[r2SCAN+rVV10] La/W co-substituted rutile TiO₂ (2 La and 1 W per 8 f.u., each replacing one Ti), most stable arrangement identified, P1 cell fully relaxed at 0 GPa (remark: not checked against measurements; the rutile cell is partly reconstructed): calculated band gap = 3.18 eV